Calculated properties

transition-state theory on r²SCAN+rVV10 gives (cyclopentadienyl)tris(dimethylamido)hafnium adsorbed on a full inhibitor layer of methanethiol (bound by MeSH → CH3S* + ½ H2; 6.1 per nm²), less one molecule per cell, on bare Cu(111) (1.48 nm² cell) (remark: not checked against measurements; with estimated vibrations) an Arrhenius activation energy of molecular desorption at 250 °C of 0.77 eV, a log10(A$_{des}$ / s⁻¹) for molecular desorption at 250 °C of 19.1, a 150 °C rate constant for desorption as the intact molecule, as log10(k/s⁻¹) of 9.9, a 250 °C rate constant for desorption as the intact molecule, as log10(k/s⁻¹) of 11.7 and a 350 °C rate constant for desorption as the intact molecule, as log10(k/s⁻¹) of 12.8. r2SCAN meta-GGA predicts that an O atom (bonded to 3 Ga; 3.02 Å from the defect) at interstitial H (charge -1; as H on metal; nearest metals Ga at 1.6 Å, Ga at 2.1 Å, Ga at 2.8 Å, Ga at 2.8 Å and Ga at 3.5 Å) in amorphous Ga2O3 (remark: such values missed their lab check; a learned potential made the glass; usually not the lowest form at this charge) has a ¹⁷O QCC (C_Q) of 5.68 MHz and a quadrupolar asymmetry of 0.25. ωB97X-D3(BJ) gives gaseous ZnEtBr⁻ (doublet, anion of: bromo(ethyl)zinc) a center-to-ligand Zn-C separation of 2.045 Å, a Zn–Br distance of 2.477 Å and a Br–Zn–C angle of 114 degrees. r²SCAN-D4//ωB97X-D3(BJ) predicts that the reactant complex of the gas-phase ligand exchange Ni(CH2CHCH2)Cp + Al(CH3)2Cl → NiCpCl + Al(CH2CHCH2)(CH3)2 (total electron spin 0) (remark: not checked against measurements; spin-contaminated) has an enthalpy change from the free reactants at 298 K of -33.5 kJ/mol. PBE0-D3(BJ) predicts that the gas-phase reaction HfF2(OH)2 → HfF(OH)2 + F has a d(Hf-F) to the leaving ligand in the reactant of 1.904 Å, an overall Wiberg-Mayer bond order between the leaving ligand and the rest of the complex of 0.80, a reciprocal of the compliance constant of the bond that breaks of 401 N/m, a Bader fragment charge of the leaving ligand before dissociation of -0.72 e and a D$_{e}$ (frozen fragment geometries) of 673 kJ/mol. harmonic transition-state theory on RPBE//rev-vdW-DF2 gives the elementary step IrI* → Ir* + I* on the Si-terminated (011) facet of IrSi (indexed in the cell with b < a < c) a log₁₀ of the forward rate constant k$_{f}$ (s⁻¹) at 200 °C of 7.8, a log₁₀ of the forward rate constant k$_{f}$ (s⁻¹) at 300 °C of 8.6, a log₁₀ of the forward rate constant k$_{f}$ (s⁻¹) at 400 °C of 9.1 and a log10 of the backward rate constant in site⁻¹ s⁻¹ at 300 °C and unit coverages of 12.2. BEEF-vdW on rev-vdW-DF2 geometries gives an ordered monolayer of the silanetriol C4H12O3Si (O-H* + R-Si(OH)3 → O-Si(OH)2R* + H2O, R = butyl) on α-quartz SiO2(0001) with 9.7 geminal silanols per nm² (4.87 molecules per nm², 1 per cell) (remark: not checked against measurements; the silanes aren't cross-linked; includes a rearrangement of the surface) a reaction energy per molecule relative to the uncoated surface and gas-phase molecules (negative = favorable) of -0.42 eV. DD-r²SCAN gives Tc on Ga's site in InGaZnO4 [P2/m] (with its cations ordered, net spin 3 μB at charge +1 and 4 μB at charge 0) (remark: such values missed their lab check) a spectral width of the emission at T = 0 K (h⁺ capture, initial q = 0) of 0.53 eV. r²SCAN on HSE06 geometries gives an interstitial N atom ($\mathrm{N_{i}}$) in ZnO (charge +2, spin 1/2, about Cs symmetry, nucleus: O with 4 Zn at 1.93 to 1.98 Å, 4.17 Å from the atom with the most spin, mean of 2 alike) (remark: this charge is never the stable one) a site spin magnetisation (Voronoi-cell integration) of 0.004 electrons. optB88-vdW//rev-vdW-DF2 gives the reaction IrCp(CO)2* → Ir(cyclo[CCHCHCHCH])(CO)2* + H* on Ir(111) (remark: this method puts whole depositions too far uphill) a reaction energy for separately adsorbed reactants and products of -0.29 eV. RPBE predicts that Ag at the Σ7 symmetric tilt grain boundary of bcc Mo with boundary plane (321) and tilt axis [$\bar{1}$11] (Γ = 1/0.93 atoms/nm²) (remark: only its sign in r2SCAN was checked against measurements) has a change in Griffith work of interfacial separation per solute atom (Rice-Wang, negative if embrittling), solute at the energetically preferred site on either fracture surface of -1.54 eV. B3LYP-D4/C-PCM gives the intermediate in the aqueous oxidation of the Si-Si bond of Si(OH)-Si across the dimer of a nine-atom cage cut from Si(100) and capped with H (a cluster model of silicon) by peracetic acid (3 further explicit waters, etchant at 1 mol/L, multistep oxidation; at this point: adduct) a Si–Si distance to the leaving group of 2.385 Å. r²SCAN+rVV10 predicts that a Pca2_1 HfO$_{2}$ (100) slab in vacuum (6 cation layers) (1 × 2 surface unit cell, both faces bare, polar direction [001]) (remark: not checked against measurements) has an interlayer spacing between cation layers 1 and 2 (numbered from the surface, averaged over both faces) of 2.647 Å, an interlayer spacing between cation layers 2 and 3 (numbered from the surface, averaged over both faces) of 2.635 Å and an interlayer spacing between cation layers 3 and 4 (numbered from the surface, averaged over both faces) of 2.627 Å. r2SCAN meta-GGA gives N on O's site in amorphous In-Ga-Zn oxide (In:Ga:Zn = 1:4:1) (at an O site originally bonded to Ga at 1.85 Å, Ga at 1.91 Å, Ga at 2.01 Å) (remark: a learned potential made the glass; not checked against measurements, and a related check on crystals missed; one site in one model) a reaction energy ΔE for V_O (charge 0) + ½N$_{2}$ → filled site (charge -1) with E$_{F}$ at the conduction band minimum (negative if favourable) of -0.24 eV and a reaction energy ΔE for V_O (charge +2) + ½N$_{2}$ → filled site (charge -1) with E$_{F}$ at the conduction band minimum (negative if favourable) of 0.09 eV. harmonic transition-state theory on rev-vdW-DF2 predicts that bond scission in cyclo[CH(SiCl)CHCHCHCH]* giving (Cp)* and SiCl* on the Si-terminated (210) facet of TiSi (cell edges b < c < a) (remark: this method missed its lab check on barriers; the saddle has no imaginary mode on a rigid slab) has a log₁₀ of the forward rate constant k$_{f}$ (s⁻¹) at 200 °C of 8.3, a log₁₀ of the forward rate constant k$_{f}$ (s⁻¹) at 300 °C of 8.9, a log₁₀ of the forward rate constant k$_{f}$ (s⁻¹) at 400 °C of 9.4 and a log10 of the backward rate constant in site⁻¹ s⁻¹ at 300 °C and unit coverages of 7.2. r²SCAN+rVV10 gives Ruddlesden-Popper-type Ba$_{2}$ZrO$_{4}$ (film orientation: (001), biaxial strain: 0%, SG: I4/mmm) (remark: not checked against measurements; functionals give different space groups) a fractional contribution of oxygen to the valence band edge of 0.93, a fractional contribution of barium to the valence band edge of 0.05, a Zr weight at the conduction band minimum (CBM) of 0.90 and a Ba weight at the conduction band minimum (CBM) of 0.07. DFT (PBEsol) predicts that a 6-atom Nb cluster on Ru(0001) (lowest form found, unreacted with the surface) (remark: the same calculation in r2SCAN+rVV10 missed its lab check; a larger cell may hold a lower, longer shape) has an energy gain per atom on clustering of isolated adatoms (positive if clustering is favorable) of -0.14 eV, a ΔE for detaching one adatom to infinite separation on the surface of -0.21 eV, an energy per metal atom referenced to the bulk phase of the metal of 0.19 eV, an energy required to break up into separate 4- and 2-atom clusters on the surface of -0.16 eV and an energy required to break up into separate 3- and 3-atom clusters on the surface of -0.37 eV. HSE06 at r²SCAN's lattice predicts that a H–P defect pair ($\mathrm{H_{i}}$–$\mathrm{P_{Si}}$) in hafnon (HfSiO$_{4}$) (charge -2, C1 symmetry, local vibrational mode: the highest of 2, mainly a stretch of Si-H) (remark: the structure may be metastable in r2SCAN; rough, as the stretch pulls hard on its neighbours) has a mode frequency (harmonic) of 2080 cm^-1. PBEsol on HSE06 geometries gives a F–vacancy defect pair ($\mathrm{F_{i}}$–$\mathrm{V_{Si}}$) in 4H-SiC (4H polytype, charge 0, spin 3/2, on the hexagonal site of Si, about Cs symmetry, nucleus: Si with 4 C at 1.83 to 1.90 Å, 1.83 Å from the atom with the most spin, mean of 4 alike) (remark: a state with opposed spins is lower; not HSE06's ground state) a site spin magnetisation (Voronoi-cell integration) of 0.018 electrons. ωB97M-V//ωB97X-D3(BJ) predicts that gaseous Pt(OH)⁻ (singlet, anion of: hydroxoplatinum) has a ΔE$_{elec}$(triplet − singlet) of 0.44 eV. r2SCAN meta-GGA predicts that a Si–C defect pair (SiHf–CO) in ZrHfO$_{4}$ [Pc] (alloy with ordered site occupancies, energetically preferred defect structure taken separately for each charge) (remark: the supercell may bias an open shell's anisotropy; not checked against measurements) has a lowest of the three principal elastic dipole components, charge +1, Fermi level pinned to the VBM (positive = lattice dilation) of 0.2 eV, an intermediate principal double-force moment of the defect (elastic dipole, positive = expansive), charge +1, Fermi level at the top of the valence band of 3.3 eV and a highest elastic dipole principal value for the defect with charge +1, Fermi level at the top of the valence band (expansion positive) of 13.0 eV. r²SCAN on r²SCAN+rVV10 geometries predicts that an O atom (bonded to C; one of 6 alike) of gaseous hexacarbonylchromium (Cr(CO)6) (gas phase, single molecule) has a Q$_{Bader}$ of O (ground state) of -1.14 e and a Bader atomic charge q(O) in the core-hole final state, hole charge counted of -0.67 e. r2SCAN meta-GGA gives the 14 O atoms (those within 4 Å of the defect) at interstitial H (charge -1; as H on metal; nearest metals Ga at 1.6 Å, Ga at 2.4 Å, Zn at 2.4 Å, Ga at 2.8 Å and Zn at 2.9 Å) in amorphous In-Ga-Zn oxide (In:Ga:Zn = 1:3:2) (remark: not checked against measurements; a learned potential made the glass; usually not the lowest form at this charge; includes a lasting rearrangement of the glass; without the cell's charged background, about 0.2 eV higher per unit of positive charge) an average initial-state O 1s core-level binding energy shift relative to the same atoms in the defect-free structure of 0.03 eV. transition-state theory with Eckart tunneling on PW6B95-D3(BJ)//ωB97X-D3(BJ) predicts that the gas-phase reaction WF6 + cyclo[OSiH2OSiH2OSiH2OSiH2] → W(OSiH2OSiH2OSiH2OSiH2F)F5 (second reactant: a molecular model of a siloxane ring of four Si; surface modeled: silica) (remark: not checked against measurements; part of the path wasn't followed, so the barrier may be higher) has a decadic logarithm of the reaction rate constant in cm³ per molecule per second at 100 °C in the high-pressure limit of -25.4, a decadic logarithm of the reaction rate constant in cm³ per molecule per second at 200 °C in the high-pressure limit of -23.4, a decadic logarithm of the reaction rate constant in cm³ per molecule per second at 300 °C in the high-pressure limit of -22.0 and a decadic logarithm of the reaction rate constant in cm³ per molecule per second at 400 °C in the high-pressure limit of -21.0. r²SCAN on rescaled PBEsol geometries predicts that cleavage through a sheet of S on Co sites in the (0001) plane of Co [P6$_{3}$/mmc] (sulfur sheet concentration 4.78/nm², equivalent to 1 in every 4 primitive planar cells, neutral supercell, split at an interlayer distance of 1.98 Å) (remark: not checked against measurements) has an ideal work of separation to form two relaxed surfaces of 2.73 J m⁻². LDA + Kubo-Greenwood on PBEsol geometries gives amorphous Ta45Al30C25 (melt-quenched, atoms at rest) (remark: the same calculation in r2SCAN missed its lab check on glasses; some light atoms bonded to each other; a learned potential made the glass) a residual electrical resistivity ρ$_{res}$ of 199 micro-ohm cm. B3LYP-D4/C-PCM with no outer waters predicts that aqueous [GeF4(OH)2]²⁻ (octahedral, singlet) has a d$_{min}$(Ge–F) of 1.854 Å, a max. Ge-F bond distance of 1.871 Å and a Ge–O distance to the hydroxido ligand of 1.872 Å. rev-vdW-DF2 predicts that AlH2 adsorbed on Al/Rh-terminated RhAl(110) has a q$_{ads}$ (Bader) of 0.86 e, an adsorbate-induced work function change, one adsorbate per 1.01 nm² of -0.05 eV and a maximum harmonic vibrational wavenumber of the adsorbate of 1883 cm^-1. PW6B95-D3(BJ)//ωB97X-D3(BJ) predicts that the reactant complex of the gas-phase ligand exchange RhCl(CO)2 + SiH3N(CH3)2 → Rh(N(CH3)2)(CO)2 + SiH3Cl (singlet) (remark: not checked against measurements) has an enthalpy change from the free reactants at 298 K of -129.7 kJ/mol. transition-state theory on rev-vdW-DF2//r²SCAN+rVV10 (no better than guessing on published processes) predicts that the initial uptake of (2,4-dimethylpentadienyl)(ethylcyclopentadienyl)ruthenium after the inhibitor acetic acid (100 Pa; a layer with a one-molecule gap in each cell wherever it stays) on bare TiN(100) versus amorphous Si3N4 with 4.3 NH2 and 4.3 NH per nm² (precursor at 10 Pa) (remark: this method missed its lab check on sticking probabilities; first steps on ideal surfaces, not a film's selectivity; one patch of a glass that a learned potential made; the slab has a lower form; this approach missed its lab check on selectivity; uptake on Si3N4 is rough; uptake on TiN(100) is rough) has a log₁₀ of the uptake-rate ratio of TiN(100) to Si$_{3}$N$_{4}$ at 150 °C of -2.1, a log₁₀ of the uptake-rate ratio of TiN(100) to Si$_{3}$N$_{4}$ at 250 °C of -1.5 and a log₁₀ of the uptake-rate ratio of TiN(100) to Si$_{3}$N$_{4}$ at 350 °C of -1.1. DFT-LDA predicts that orthorhombic antipolar Hf$_{0.5}$Zr$_{0.5}$O$_{2}$ (space group No. 61, Pbca) containing germanium on 6.25% of its cation sites (polar-phase (001) in-plane lattice, ε$_{∥}$ = +3%, this phase in its lowest-energy epitaxial orientation, single quasirandom Hf$_{15}$Zr$_{15}$Ge$_{2}$O$_{64}$ supercell) (remark: not checked against measurements) has a shortest axis of the pseudocubic unit cell of 4.824 Å, an intermediate pseudo-cubic cell parameter of 5.126 Å and a longest pseudocubic lattice parameter of 5.371 Å. ωB97M-V//ωB97X-D3(BJ) gives gaseous CF3C≡CH (name: 3,3,3-trifluoropropyne) (remark: the ion is at best metastable) an adiabatic electron affinity (AEA) of -0.13 eV.